First-principles data

HSE run on rhombohedral AgSr2O2Br in #166 finished: calculated minimum vertical gap between the valence and conduction bands = 4.35 eV
HSE run on cubic gallium arsenide finished: calculated minimum vertical gap between the valence and conduction bands = 1.36 eV; vs experiment: band gap = 1.43 eV (sphalerite, at Γ)
r²SCAN run on hexagonal Tl3BO3 (thallium(I) orthoborate) in #176 finished: calculated minimum vertical gap between the valence and conduction bands = 1.77 eV